When a 2D slab of silicon monoselenide (SiSe) (Cmc2₁) (1-layer slab) is calculated with MVS, the VBM depth below vacuum is 5.2 eV.
We ran r2SCAN on a slab model of the (100) surface of potassium lithium sulfide KLiS (roughly 13 angstroms thick) and found that its VBM depth below vacuum is 4.2 eV.
We ran optB88-vdW on Sr₂MnO₃F(100) (P4/nmm) (3.8 Å slab) (remark: not the ground state) and found that its VBM depth below vacuum is 3.4 eV.
When In₂Al₃PAs₄(010) (Cm) (4.1 Å slab) is calculated with HSE12, the VBM depth below vacuum is 6.2 eV.
When the (100) surface plane of magnesium zinc oxide MgZn₃O₄ (I4/mmm) (6.4 Å slab) is calculated with PBEsol, the VBM depth below vacuum is 4.8 eV.
When the (110) surface plane of sodium strontium arsenide NaSrAs (F4̄3m) (12.6 Å slab) is calculated with HSE06, the VBM depth below vacuum is 3.9 eV.
We ran PBEsol on the (100) surface of BiVO4 (C2) (6.3 Å film) and found that its VBM depth below vacuum is 8.2 eV.
We ran LDA on Y₂S₂Se(010) (Immm) (10.7 Å slab) and found that its VBM depth below vacuum is 5.9 eV.
When a slab model of the (100) surface of silver aluminum oxide (AgAlO₂) (thickness ≈ 11 Å, Au substituted for the outermost Ag) is calculated with r2SCAN, the VBM depth below vacuum is 6.3 eV.
When the (11-20) surface of CdZn3Te4 (R3m) (10.9 Å film) is calculated with PBEsol, the VBM depth below vacuum is 5.2 eV.
We ran rVV10 on a 2D slab of germanium monotelluride (GeTe) (R3̄m) (2 monolayers) and found that its VBM depth below vacuum is 4.5 eV.
We ran PBEsol on the (010) surface of InGa2BAs4 (Cm) (7.8 Å film) and found that its VBM depth below vacuum is 5.0 eV.
We ran revTPSS on the (010) surface of YMoN3 (P21/m) (7.3 Å film) and found that its VBM depth below vacuum is 4.2 eV.
We ran HSE06 on the (112̄0) surface plane of copper bismuth sulfide CuBiS₂ (R3̄m) (8.3 Å slab) and found that its VBM depth below vacuum is 5.6 eV.
When RhAsTe(010) (P2₁/c) (12.3 Å slab) is calculated with HSE06 (remark: doubtful: this k-mesh is coarse for a metal), the VBM depth below vacuum is 5.0 eV.
We ran PBEsol on the (11-20) surface of Cd5STe4 (R3m) (9.0 Å film) and found that its VBM depth below vacuum is 5.4 eV.
When the (010) surface plane of hafnium germanate (HfGeO₄) (Cmmm) (9.9 Å slab) is calculated with HSE06@PBE, the VBM depth below vacuum is 8.2 eV.
When chalcopyrite copper gallium selenide(110) (7.9 Å slab) is calculated with LDA+U, the VBM depth below vacuum is 5.8 eV.
When Si₂GeN₄(010) (P2₁/m) (4.4 Å slab) is calculated with HSE06, the VBM depth below vacuum is 6.6 eV.
We ran PBEsol on the (100) surface plane of indium aluminum sulfide InAlS₂ (C2) (20.0 Å slab) and found that its VBM depth below vacuum is 4.7 eV.
When a 2D slab of CrPS₃Te is calculated with LDA, the VBM depth below vacuum is 5.6 eV.
When ZrNH(110) (F4̄3m) (8.8 Å slab) is calculated with HISS, the VBM depth below vacuum is 5.2 eV.
When the (100) surface plane of sodium indium bromide Na₄InBr₅ (I4/m) (19.2 Å slab) is calculated with r2SCAN+D4, the VBM depth below vacuum is 4.2 eV.
We ran TASK on a 2D slab of hafnium platinum sulfide Hf₃PtS₈ (P2/m) (2 monolayers) and found that its VBM depth below vacuum is 6.7 eV.
We ran PBEsol on the (100) surface of H2MnOCl2 (Pnma) (4.4 Å film) and found that its VBM depth below vacuum is 5.2 eV.
When the (001) surface plane of rubidium potassium sulfide RbKS (Pnma) (9.4 Å slab) is calculated with MGGAC, the VBM depth below vacuum is 3.1 eV.
We ran rev-vdW-DF2 on a 2D slab of WMoS₂Se₂ (C2/m) (1-layer slab) (remark: doubtful) and found that its VBM depth below vacuum is 5.3 eV.
When Ac₂S₂Te(112̄0) (P3̄m1) (9.7 Å slab) is calculated with HSE06, the VBM depth below vacuum is 4.9 eV.
We ran N12-SX on the (100) surface plane of indium aluminum arsenide In₄AlAs₅ (I4̄) (9.5 Å slab) and found that its VBM depth below vacuum is 4.7 eV.
We ran PBEsol on the (112̄0) surface plane of strontium magnesium arsenide SrMg₂As₂ (P3̄m1) (8.8 Å slab) and found that its VBM depth below vacuum is 4.3 eV.
We ran HSE12 on the (112̄0) surface plane of barium vanadium ruthenium oxide BaVRuO₆ (P312) (5.1 Å slab) (remark: not the ground state) and found that its VBM depth below vacuum is 7.3 eV.
We ran r2SCAN+D3(BJ) on a sheet of In2S3 (Cmc21) (2 layers) and found that its VBM depth below vacuum is 6.9 eV.